compound, system, theory, calculated band gap (at the transition state) [eV]
wurtzite GaN with Be on 18.8% of the cation sites and compensating vacancies on 6.25% of the N sites, "stress-free, one quasi-random Ga39Be9N45 cell, uniform polarization reversal through the layered hexagonal structure", HSE06 on r2SCAN+rVV10 geometries, 2.13